Formula; Symmetry; Case; Theory; Resistivity from phonons at 300 K (in the basal plane) [μΩ cm]; Resistivity from phonons at 300 K (along c) [μΩ cm]; Electron-phonon coupling constant λ; Electrons' mean free path at 300 K [nm]
ZrNb3C2N2; P3m1; on the lattice of TaNb3C2N2; DFT (PBEsol); 34.23; 359.6; 0.632; 2.720
Ti-Cu-Al compound Ti4CuAl3; P4/mmm, no. 123; -; DFT (r2SCAN); 19.26; 54.30; 0.284; 6.305
Ti3VC2; R-3m; -; DFT (r2SCAN); 52.72; 64.35; 0.573; 2.838
Co2AlSi2; P-3m1; -; DFT (PBEsol); 7.525; 11.16; 0.160; 18.09
Cu-Au-In compound CuAuIn4; P4/mmm, no. 123; -; DFT (r2SCAN); 6.889; 7.254; 0.353; 16.68
La-Pd-Ga-Sn compound LaPdGaSn; R3m, no. 160; on the lattice of LaPdGaAl; DFT (r2SCAN); 23.76; 43.38; 0.446; 5.932
Sc2P (scandium phosphide); P4/nmm, no. 129; on the lattice of Sc2As; DFT (PBEsol); 32.17; 232.1; 0.331; 3.715
Zr-Ag-Al compound Zr4AgAl3; I4/mmm, no. 139; -; DFT (r2SCAN); 35.78; 130.3; 0.744; 3.110